First-principles data

bare Si(001)-(2×1) surface, biaxial strain −1.5%, reaction SiH2Cl2(g) → SiH2Cl* + Cl* (dissociative adsorption; the two halves go to the two atoms of one dimer) at whichever two nearby dimer atoms give the lowest path (bare Si and bare Si), 2.29 nm² surface cell by transition-state theory on r²SCAN+rVV10 (remark: this method missed its lab check on barriers) => log10 of the rate of crossing the barrier in s⁻¹ (from the gas at 1 Torr, per free site, 400 °C) 3.2, log10 of the rate of crossing the barrier in s⁻¹ (from the gas at 1 Torr, per free site, 600 °C) 2.8, log10 of the rate of crossing the barrier in s⁻¹ (from the gas at 1 Torr, per free site, 800 °C) 2.5, log10 of the rate of crossing the barrier in s⁻¹ (from the gas at 1 Torr, per free site, 1000 °C) 2.4, log10 of the rate constant of crossing the barrier in s⁻¹ (from the adsorbed state, 400 °C) 11.3, log10 of the rate constant of crossing the barrier in s⁻¹ (from the adsorbed state, 600 °C) 11.4